Calculated properties

CHGNet 0.3.0 (machine-learned potential) gives tetragonal SRO (I4/mcm, No. 140) (uniaxial strain ε = +1% along [110]) an energy relative to the unstrained cell of 0.533 meV/atom and a uniaxial stress, positive in tension of 1.438 GPa.
r2SCAN meta-GGA predicts that ScGaAl2N4 (Pm) (+3% biaxial strain in the (010) plane) has an energy relative to the unstrained cell of 23.16 meV/atom and a mean in-plane stress, positive in tension of 10.51 GPa.